Compound  System  Theory  Remark  Harmonic wavenumber [cm-1]
amorphous SiO₂ surface carrying 4.1 × 10¹⁴ OH/cm²  gain peak (mostly the antisymmetric C-H stretch of CH3 bonded to C) in the infrared difference spectrum (after less before, reacting groups only, field normal to the surface, 20 cm-1 line width) of the step O-H* + (O)2Hf(NEtMe)2* → (O)3Hf(NEtMe)* + HNEtMe (earlier: Hf(NEtMe)4 binds at O-H and loses NEtMe as HNEtMe, then the grafted group loses NEtMe as HNEtMe to another O-H), supercell cross-section 1.5 nm²  r²SCAN+rVV10  such values missed their lab check in r2SCAN+rVV10; one small patch, and a learned potential made the glass; the product may have lower forms  3102